{"compound": "Al2O3 on the As-terminated In0.5Ga0.5As(001) surface", "system": "As dangling bond (backed by one Al, one Ga and one In) with added OH (charge 0; 0.6 Å into the In0.5Ga0.5As from the interface; nearest its centre are O at 0.6 Å, H at 1.1 Å and As at 1.5 Å) in a stack", "method": "PBEsol on HSE06 geometries", "remark": "atoms' shifts narrowly missed their lab check; one small model of the interface; the alloy is an ordered stand-in", "defect-induced initial-state ΔEB(As 3d) for one atom at a distance of 3.4 Å from the defect center [eV]": 0.07, "defect-induced initial-state ΔEB(In 3d) for one atom at a distance of 3.6 Å from the defect center [eV]": -0.16, "defect-induced initial-state ΔEB(As 3d) for one atom at a distance of 3.7 Å from the defect center [eV]": 0.08, "defect-induced initial-state ΔEB(Al 2p) for one atom at a distance of 3.8 Å from the defect center [eV]": -0.02, "defect-induced initial-state ΔEB(O 1s) for one atom at a distance of 3.8 Å from the defect center [eV]": -0.02, "defect-induced initial-state ΔEB(As 3d) for one atom at a distance of 3.9 Å from the defect center [eV]": 0.09}